PET-OMat-S (machine-learned potential) run on Cd3Zn4S3Te4 (R3m) finished: lowest ω_opt(Γ) (< 0 if imaginary) = 19.44 cm⁻¹
r2SCAN+D3(BJ) run on C9H5F3MoO3 (P1), at 2 GPa finished: lowest ω_opt(Γ) (< 0 if imaginary) = 53.95 cm⁻¹
HSE06+D3(BJ) run on C₁₆H₃₀Si₂ (P-1), at a pressure of 1 GPa finished: lowest ω_opt(Γ) (< 0 if imaginary) = 57.83 cm⁻¹
SevenNet-0 (machine-learned potential) run on Cs2 I5 Rh1 (P4/mmm) finished: lowest ω_opt(Γ) (< 0 if imaginary) = -67.86 cm⁻¹
DFT (PBEsol) run on C6 Cr1 Ge3 Ta2 (P3m1) finished: lowest ω_opt(Γ) (< 0 if imaginary) = 42.90 cm⁻¹
SevenNet-l3i5 (machine-learned potential) run on Mg7 Se6 Te1 (R3m) finished: lowest ω_opt(Γ) (< 0 if imaginary) = 27.38 cm⁻¹
MACE-MPA-0 (machine-learned potential) run on Au1 Ca1 Li3 (I4mm) finished: lowest ω_opt(Γ) (< 0 if imaginary) = 105.7 cm⁻¹
PET-MAD-S 1.6 (machine-learned potential) run on In4 P1 (P-3m1) finished: lowest ω_opt(Γ) (< 0 if imaginary) = 27.75 cm⁻¹
DFT (PBEsol) run on Ti6Sc2N (P-3m1) finished: lowest ω_opt(Γ) (< 0 if imaginary) = 119.3 cm⁻¹
DFT (LDA) run on zinc indium selenide (P-42m) finished: lowest ω_opt(Γ) (< 0 if imaginary) = 53.27 cm⁻¹
SevenNet-0 (machine-learned potential) run on Mn5Ir (Amm2) (remark: doubtful: it relaxed to a cell whose proportions differ from the given one's by over 8%) finished: lowest ω_opt(Γ) (< 0 if imaginary) = 54.08 cm⁻¹
optPBE-vdW run on cubic Laves phase YCo₂ (Fd-3m) (remark: doubtful: the cell isn't fully relaxed) finished: lowest ω_opt(Γ) (< 0 if imaginary) = 113.8 cm⁻¹
hybrid DFT (HSE06) run on Ni5Ag2Sb (I4/mmm) finished: lowest ω_opt(Γ) (< 0 if imaginary) = 91.78 cm⁻¹
MACE-MPA-0 (machine-learned potential) run on Ni1 P2 Si1 (P-4m2) finished: lowest ω_opt(Γ) (< 0 if imaginary) = 112.9 cm⁻¹
PET-MAD-S 1.6 (machine-learned potential) run on Br1 F6 Na1 (R-3m) finished: lowest ω_opt(Γ) (< 0 if imaginary) = -123.7 cm⁻¹
MACE-MPA-0 (machine-learned potential) run on TiRh4In3 (I4/mmm) (remark: doubtful: it relaxed to a cell whose proportions differ from the given one's by over 8%) finished: lowest ω_opt(Γ) (< 0 if imaginary) = 94.83 cm⁻¹